Relaxed structures from a DFT study of the etch step (*Si)3CH + HCl(g) → (*Si)3CCl + H2(g) (HCl replacing H) on 4H-SiC(000-1), with one H on each top C atom

They can include metastable forms, forms that only their symmetry keeps from distorting, and reference structures, such as a clean host or a free molecule. Many lattices were held, and may come from another functional. Learned potentials proposed many of the starting structures, and made any amorphous part.

A slab (48 C, 1 Cl, 23 H and 48 Si atoms), relaxed in r2SCAN+rVV10 with the first 36 atoms held:
120
Lattice="10.6518 0 0 -5.3259 9.2248 0 0 0 25" pbc="T T F"
H 0 0 6
H 5.326 0 6
H 2.663 1.537 6
H 7.989 1.537 6
H 0 3.075 6
H 5.326 3.075 6
H -2.663 4.612 6
H 2.663 4.612 6
H 0 6.15 6
H 5.326 6.15 6
H -2.663 7.687 6
H 2.663 7.687 6
Si 0 0 7.491
Si 5.326 0 7.491
Si 2.663 1.537 7.491
Si 7.989 1.537 7.491
Si 0 3.075 7.491
Si 5.326 3.075 7.491
Si -2.663 4.612 7.491
Si 2.663 4.612 7.491
Si 0 6.15 7.491
Si 5.326 6.15 7.491
Si -2.663 7.687 7.491
Si 2.663 7.687 7.491
C 3.551 0 8.114
C 8.876 0 8.114
C 0.888 1.537 8.114
C 6.214 1.537 8.114
C -1.775 3.075 8.114
C 3.551 3.075 8.114
C 0.888 4.612 8.114
C 6.214 4.612 8.114
C -1.775 6.15 8.114
C 3.551 6.15 8.114
C -4.438 7.687 8.114
C 0.888 7.687 8.114
Si 3.551 0 10.005
Si 8.877 -0.001 10.005
Si 0.888 1.537 10.005
Si 6.214 1.537 10.005
Si -1.775 3.074 10.004
Si 3.551 3.075 10.005
Si 0.888 4.612 10.005
Si 6.214 4.612 10.004
Si -1.775 6.15 10.004
Si 3.551 6.15 10.005
Si -4.438 7.688 10.005
Si 0.888 7.687 10.004
C 0 0 10.638
C 5.326 -0.001 10.638
C 2.663 1.537 10.638
C 7.989 1.537 10.638
C 0 3.075 10.638
C 5.326 3.075 10.638
C -2.663 4.612 10.637
C 2.664 4.612 10.638
C 0 6.149 10.638
C 5.327 6.15 10.638
C -2.663 7.687 10.638
C 2.663 7.687 10.638
Si 0 0 12.521
Si 5.326 0 12.521
Si 2.663 1.537 12.522
Si 7.991 1.535 12.521
Si 0.002 3.072 12.521
Si 5.323 3.075 12.521
Si -2.663 4.612 12.518
Si 2.663 4.612 12.521
Si 5.323 6.15 12.521
Si 0.001 6.152 12.52
Si -2.661 7.689 12.521
Si 2.663 7.687 12.522
C 7.102 3.076 13.149
C -0.888 4.612 13.148
C -3.55 6.149 13.148
C 1.775 0 13.151
C 7.101 0 13.151
C -0.887 1.537 13.151
C 4.439 1.537 13.152
C 1.776 3.075 13.151
C 4.438 4.612 13.152
C 1.775 6.15 13.151
C -0.888 7.687 13.151
C 4.439 7.687 13.151
Si 1.775 0.001 15.043
Si -0.888 1.538 15.043
Si 4.438 1.536 15.044
Si 1.777 3.074 15.043
Si 7.09 3.056 15.035
Si -0.867 4.612 15.034
Si 4.439 4.612 15.044
Si 1.776 6.149 15.043
Si -3.562 6.168 15.034
Si -0.888 7.686 15.043
Si 4.438 7.688 15.044
Si 1.775 9.223 15.043
C 0 0.001 15.638
C 2.664 1.537 15.637
C 7.989 1.536 15.638
C 0.001 3.075 15.637
C 5.325 3.074 15.638
C -2.664 4.612 15.612
C 2.664 4.612 15.637
C 0.001 6.15 15.637
C 5.325 6.151 15.639
C -2.663 7.688 15.637
C 2.663 7.687 15.637
C 0 9.223 15.638
H 0.001 0.001 16.74
H 2.664 1.538 16.74
H 7.985 1.544 16.74
H -0.004 3.084 16.739
H 5.334 3.074 16.74
H 2.662 4.61 16.74
H -0.004 6.142 16.739
H 5.336 6.152 16.741
H -2.669 7.679 16.739
H 2.664 7.687 16.74
H 0 9.222 16.74
Cl -2.664 4.613 17.45

A slab (48 C, 1 Cl, 25 H and 48 Si atoms), relaxed in r2SCAN+rVV10 with the first 36 atoms held:
122
Lattice="10.6518 0 0 -5.3259 9.2248 0 0 0 27.5" pbc="T T F"
H 0 0 6
H 5.326 0 6
H 2.663 1.537 6
H 7.989 1.537 6
H 0 3.075 6
H 5.326 3.075 6
H -2.663 4.612 6
H 2.663 4.612 6
H 0 6.15 6
H 5.326 6.15 6
H -2.663 7.687 6
H 2.663 7.687 6
Si 0 0 7.491
Si 5.326 0 7.491
Si 2.663 1.537 7.491
Si 7.989 1.537 7.491
Si 0 3.075 7.491
Si 5.326 3.075 7.491
Si -2.663 4.612 7.491
Si 2.663 4.612 7.491
Si 0 6.15 7.491
Si 5.326 6.15 7.491
Si -2.663 7.687 7.491
Si 2.663 7.687 7.491
C 3.551 0 8.114
C 8.877 0 8.114
C 0.888 1.537 8.114
C 6.214 1.537 8.114
C -1.775 3.075 8.114
C 3.551 3.075 8.114
C 0.888 4.612 8.114
C 6.213 4.612 8.114
C -1.775 6.15 8.114
C 3.551 6.15 8.114
C -4.438 7.687 8.114
C 0.888 7.687 8.114
Si 3.551 0 10.005
Si 8.877 0 10.004
Si 0.888 1.537 10.005
Si 6.213 1.536 10.004
Si -1.775 3.075 10.004
Si 3.551 3.075 10.004
Si 0.889 4.612 10.004
Si 6.213 4.612 10.004
Si -1.775 6.15 10.004
Si 3.55 6.15 10.005
Si -4.439 7.688 10.004
Si 0.888 7.688 10.005
C 0 0 10.638
C 5.326 -0.001 10.64
C 2.663 1.538 10.638
C 7.988 1.537 10.638
C 0 3.076 10.639
C 5.326 3.074 10.638
C -2.663 4.612 10.638
C 2.664 4.612 10.638
C 0 6.149 10.638
C 5.327 6.15 10.639
C -2.663 7.686 10.638
C 2.663 7.688 10.639
Si 0 0 12.521
Si 5.326 0 12.522
Si 2.663 1.538 12.521
Si 7.989 1.537 12.521
Si 0 3.075 12.522
Si 5.326 3.074 12.521
Si -2.663 4.612 12.521
Si 2.664 4.612 12.521
Si 0 6.149 12.521
Si 5.326 6.15 12.522
Si -2.663 7.687 12.521
Si 2.664 7.688 12.521
C 1.775 0 13.149
C 7.101 3.074 13.148
C 1.776 6.15 13.15
C 7.101 0 13.153
C -0.888 1.538 13.152
C 4.439 1.537 13.153
C 1.775 3.075 13.152
C -0.888 4.613 13.154
C 4.439 4.612 13.152
C -3.55 6.149 13.154
C -0.888 7.687 13.153
C 4.439 7.687 13.153
Si 1.775 0.003 15.039
Si 7.102 0.001 15.044
Si -0.887 1.537 15.044
Si 4.439 1.539 15.044
Si 1.776 3.076 15.043
Si 7.1 3.072 15.035
Si -0.884 4.61 15.045
Si 4.438 4.612 15.044
Si 1.779 6.151 15.038
Si 7.098 6.152 15.045
Si -0.886 7.691 15.044
Si 4.439 7.688 15.044
C 0.001 0.001 15.639
C 5.327 0.001 15.641
C 2.664 1.538 15.638
C 7.989 1.54 15.638
C 0.001 3.074 15.641
C 5.328 3.076 15.638
C 2.663 4.613 15.638
C 7.988 4.611 15.636
C 0.003 6.151 15.638
C 5.325 6.15 15.642
C -2.663 7.69 15.638
C 2.663 7.688 15.638
H 0.004 0.001 16.742
H 5.326 0 16.744
H 2.661 1.538 16.74
H 7.985 1.545 16.741
H 0.002 3.073 16.744
H 5.335 3.074 16.741
H 2.663 4.615 16.741
H 7.961 4.565 16.738
H 0.046 6.155 16.74
H 5.326 6.151 16.745
H -2.681 7.726 16.74
H 2.663 7.685 16.741
H -1.817 6.05 17.895
Cl -1.774 6.162 19.175

A slab (48 C, 1 Cl, 25 H and 48 Si atoms), relaxed in r2SCAN+rVV10 with the first 36 atoms held:
122
Lattice="10.6518 0 0 -5.3259 9.2248 0 0 0 27.5" pbc="T T F"
H 0 0 6
H 5.326 0 6
H 2.663 1.537 6
H 7.989 1.537 6
H 0 3.075 6
H 5.326 3.075 6
H -2.663 4.612 6
H 2.663 4.612 6
H 0 6.15 6
H 5.326 6.15 6
H -2.663 7.687 6
H 2.663 7.687 6
Si 0 0 7.491
Si 5.326 0 7.491
Si 2.663 1.537 7.491
Si 7.989 1.537 7.491
Si 0 3.075 7.491
Si 5.326 3.075 7.491
Si -2.663 4.612 7.491
Si 2.663 4.612 7.491
Si 0 6.15 7.491
Si 5.326 6.15 7.491
Si -2.663 7.687 7.491
Si 2.663 7.687 7.491
C 3.551 0 8.114
C 8.877 0 8.114
C 0.888 1.537 8.114
C 6.214 1.537 8.114
C -1.775 3.075 8.114
C 3.551 3.075 8.114
C 0.888 4.612 8.114
C 6.213 4.612 8.114
C -1.775 6.15 8.114
C 3.551 6.15 8.114
C -4.438 7.687 8.114
C 0.888 7.687 8.114
Si 3.551 0.001 10.004
Si 8.877 -0.001 10.004
Si 0.888 1.537 10.004
Si 6.213 1.537 10.004
Si -1.775 3.075 10.004
Si 3.55 3.075 10.004
Si 0.889 4.612 10.004
Si 6.213 4.613 10.004
Si 3.55 6.15 10.004
Si -1.775 6.151 10.004
Si -4.439 7.688 10.004
Si 0.888 7.688 10.004
C 0 0 10.639
C 5.326 0 10.638
C 2.663 1.538 10.639
C 7.989 1.538 10.638
C 0 3.075 10.638
C 5.326 3.075 10.638
C -2.663 4.613 10.636
C 2.663 4.612 10.639
C 0 6.149 10.638
C 5.326 6.15 10.638
C -2.664 7.687 10.638
C 2.663 7.687 10.639
Si 0 0 12.522
Si 5.326 0.001 12.52
Si 2.663 1.537 12.522
Si 7.991 1.535 12.521
Si 0.001 3.072 12.521
Si 5.322 3.076 12.521
Si -2.663 4.612 12.517
Si 2.662 4.613 12.522
Si 5.323 6.15 12.521
Si 0.001 6.152 12.521
Si -2.661 7.69 12.521
Si 2.663 7.687 12.522
C 7.102 3.076 13.147
C -0.889 4.612 13.148
C -3.55 6.149 13.148
C 1.775 0 13.153
C 7.101 0 13.15
C -0.887 1.538 13.153
C 4.438 1.537 13.15
C 1.775 3.075 13.153
C 4.438 4.613 13.153
C 1.775 6.15 13.152
C -0.888 7.688 13.151
C 4.438 7.688 13.153
Si 1.775 0.001 15.044
Si 7.1 -0.001 15.042
Si -0.888 1.539 15.046
Si 4.438 1.537 15.042
Si 1.777 3.075 15.045
Si 7.09 3.056 15.032
Si -0.866 4.612 15.034
Si 4.439 4.613 15.046
Si 1.776 6.15 15.044
Si -3.562 6.169 15.034
Si -0.888 7.687 15.043
Si 4.437 7.689 15.045
C 0 0.001 15.64
C 5.326 0 15.636
C 2.664 1.537 15.638
C 7.988 1.537 15.636
C 0.001 3.075 15.64
C 5.325 3.074 15.637
C -2.663 4.612 15.61
C 2.664 4.613 15.64
C 0.001 6.151 15.637
C 5.325 6.152 15.64
C -2.663 7.688 15.637
C 2.662 7.688 15.638
H 0 0.001 16.743
H 5.327 0.002 16.738
H 2.668 1.537 16.741
H 7.978 1.544 16.738
H -0.001 3.086 16.741
H 5.337 3.068 16.738
H 2.663 4.613 16.743
H -0.004 6.141 16.739
H 5.336 6.156 16.742
H -2.668 7.68 16.739
H 2.66 7.691 16.741
Cl 7.986 4.607 17.448
H 6.119 1.34 19.025
H 6.479 1.991 18.984

A slab (48 C, 1 Cl, 25 H and 48 Si atoms), relaxed in r2SCAN+rVV10 with the first 36 atoms held:
122
Lattice="10.6518 0 0 -5.3259 9.2248 0 0 0 27.5" pbc="T T F"
H 0 0 6
H 5.326 0 6
H 2.663 1.537 6
H 7.989 1.537 6
H 0 3.075 6
H 5.326 3.075 6
H -2.663 4.612 6
H 2.663 4.612 6
H 0 6.15 6
H 5.326 6.15 6
H -2.663 7.687 6
H 2.663 7.687 6
Si 0 0 7.491
Si 5.326 0 7.491
Si 2.663 1.537 7.491
Si 7.989 1.537 7.491
Si 0 3.075 7.491
Si 5.326 3.075 7.491
Si -2.663 4.612 7.491
Si 2.663 4.612 7.491
Si 0 6.15 7.491
Si 5.326 6.15 7.491
Si -2.663 7.687 7.491
Si 2.663 7.687 7.491
C 3.551 0 8.114
C 8.877 0 8.114
C 0.888 1.537 8.114
C 6.214 1.537 8.114
C -1.775 3.075 8.114
C 3.551 3.075 8.114
C 0.888 4.612 8.114
C 6.213 4.612 8.114
C -1.775 6.15 8.114
C 3.551 6.15 8.114
C -4.438 7.687 8.114
C 0.888 7.687 8.114
Si 3.551 0 10.005
Si 8.877 0 10.005
Si 0.888 1.538 10.004
Si 6.214 1.537 10.005
Si -1.775 3.075 10.005
Si 3.551 3.075 10.005
Si 0.888 4.612 10.005
Si 6.214 4.612 10.005
Si -1.775 6.15 10.005
Si 3.551 6.15 10.005
Si -4.438 7.688 10.005
Si 0.888 7.687 10.004
C 0 0 10.638
C 5.326 -0.001 10.638
C 2.663 1.537 10.638
C 7.989 1.538 10.639
C 0 3.075 10.638
C 5.326 3.075 10.639
C -2.663 4.612 10.639
C 2.664 4.612 10.639
C 0 6.15 10.638
C 5.327 6.15 10.639
C -2.663 7.687 10.639
C 2.663 7.687 10.638
Si 0 0 12.521
Si 2.662 1.537 12.521
Si 7.989 1.537 12.522
Si 0.001 3.074 12.521
Si 5.326 3.075 12.522
Si -2.663 4.612 12.522
Si 2.664 4.612 12.523
Si 5.326 6.149 12.522
Si 0.001 6.15 12.521
Si -2.662 7.687 12.523
Si 2.663 7.687 12.521
Si 0.001 9.224 12.521
C 4.438 1.536 13.149
C -0.887 4.612 13.149
C 4.438 7.688 13.149
C 1.775 0 13.152
C 7.101 0 13.152
C -0.887 1.537 13.152
C 1.776 3.075 13.152
C 7.101 3.075 13.154
C 4.439 4.612 13.155
C -3.55 6.149 13.155
C 1.776 6.15 13.152
C -0.887 7.687 13.152
Si 1.776 0 15.043
Si -0.887 1.537 15.042
Si 4.438 1.534 15.038
Si 1.776 3.074 15.043
Si 7.103 3.071 15.045
Si -0.885 4.612 15.036
Si 4.435 4.612 15.046
Si 1.775 6.149 15.043
Si -3.549 6.153 15.046
Si -0.887 7.687 15.043
Si 4.437 7.69 15.037
Si 1.776 9.223 15.043
C 0 -0.001 15.637
C 5.326 0 15.637
C 2.664 1.537 15.637
C 7.99 1.535 15.639
C -0.001 3.075 15.636
C 5.325 3.072 15.639
C -2.661 4.611 15.639
C 2.662 4.612 15.64
C -0.001 6.149 15.636
C 5.324 6.152 15.639
C -2.662 7.688 15.641
C 2.664 7.686 15.637
H 5.325 0.002 16.74
H 2.668 1.538 16.74
H 7.991 1.534 16.742
H 5.301 3.034 16.741
H -0.002 3.079 16.739
H -2.608 4.611 16.741
H 2.661 4.61 16.743
H -0.002 6.145 16.739
H 5.3 6.193 16.741
H -2.662 7.689 16.744
H 2.668 7.687 16.74
H 5.325 9.222 16.74
H 6.265 4.618 17.87
Cl 6.193 4.629 19.152

A slab (48 C, 1 Cl, 25 H and 48 Si atoms), relaxed in r2SCAN+rVV10 with the first 36 atoms held:
122
Lattice="10.6518 0 0 -5.3259 9.2248 0 0 0 27.5" pbc="T T F"
H 0 0 6
H 5.326 0 6
H 2.663 1.537 6
H 7.989 1.537 6
H 0 3.075 6
H 5.326 3.075 6
H -2.663 4.612 6
H 2.663 4.612 6
H 0 6.15 6
H 5.326 6.15 6
H -2.663 7.687 6
H 2.663 7.687 6
Si 0 0 7.491
Si 5.326 0 7.491
Si 2.663 1.537 7.491
Si 7.989 1.537 7.491
Si 0 3.075 7.491
Si 5.326 3.075 7.491
Si -2.663 4.612 7.491
Si 2.663 4.612 7.491
Si 0 6.15 7.491
Si 5.326 6.15 7.491
Si -2.663 7.687 7.491
Si 2.663 7.687 7.491
C 3.551 0 8.114
C 8.877 0 8.114
C 0.888 1.537 8.114
C 6.214 1.537 8.114
C -1.775 3.075 8.114
C 3.551 3.075 8.114
C 0.888 4.612 8.114
C 6.213 4.612 8.114
C -1.775 6.15 8.114
C 3.551 6.15 8.114
C -4.438 7.687 8.114
C 0.888 7.687 8.114
Si 3.551 0 10.005
Si 8.877 0 10.004
Si 0.888 1.538 10.005
Si 6.214 1.537 10.005
Si -1.775 3.075 10.005
Si 3.551 3.075 10.004
Si 0.888 4.612 10.005
Si 6.214 4.612 10.005
Si -1.775 6.15 10.005
Si 3.551 6.15 10.005
Si -4.438 7.688 10.005
Si 0.888 7.687 10.005
C 0 0 10.638
C 5.326 -0.001 10.639
C 2.663 1.538 10.638
C 7.989 1.537 10.638
C 0 3.075 10.639
C 5.326 3.075 10.638
C -2.663 4.613 10.639
C 2.664 4.612 10.638
C 0 6.15 10.639
C 5.327 6.15 10.639
C -2.662 7.687 10.639
C 2.663 7.687 10.638
Si 0 0 12.521
Si 5.326 0 12.522
Si 2.663 1.538 12.521
Si 7.989 1.537 12.521
Si 0.001 3.074 12.522
Si 5.325 3.074 12.521
Si -2.663 4.612 12.522
Si 2.664 4.612 12.521
Si 0 6.15 12.522
Si 5.326 6.15 12.522
Si -2.663 7.687 12.522
Si 2.664 7.687 12.521
C 1.775 0.001 13.149
C 7.101 3.075 13.149
C 1.776 6.149 13.149
C 7.102 -0.001 13.152
C -0.888 1.537 13.151
C 4.439 1.537 13.152
C 1.776 3.075 13.152
C -0.888 4.612 13.154
C 4.439 4.612 13.152
C -3.55 6.15 13.155
C -0.887 7.687 13.154
C 4.439 7.687 13.152
Si 1.774 0.003 15.037
Si 7.102 -0.001 15.043
Si -0.887 1.537 15.042
Si 4.439 1.537 15.043
Si 1.776 3.074 15.043
Si 7.1 3.072 15.037
Si -0.886 4.609 15.045
Si 4.438 4.612 15.044
Si 1.779 6.149 15.037
Si 7.097 6.15 15.046
Si -0.886 7.69 15.045
Si 4.439 7.688 15.043
C 0.001 0 15.637
C 5.327 0 15.64
C 2.664 1.536 15.637
C 7.989 1.537 15.636
C 0.001 3.073 15.64
C 5.327 3.075 15.637
C 2.662 4.612 15.637
C 7.987 4.609 15.639
C 0.003 6.149 15.639
C 5.324 6.15 15.642
C -2.665 7.69 15.638
C 2.663 7.686 15.637
H 0.005 0.001 16.74
H 5.328 0 16.744
H 2.662 1.534 16.74
H 7.988 1.539 16.739
H 0.001 3.072 16.743
H 5.33 3.075 16.74
H 2.661 4.614 16.74
H 7.961 4.566 16.741
H 0.052 6.15 16.741
H 5.323 6.152 16.745
H -2.688 7.729 16.74
H 2.662 7.684 16.74
H -1.754 6.118 17.861
Cl -1.788 6.189 19.143
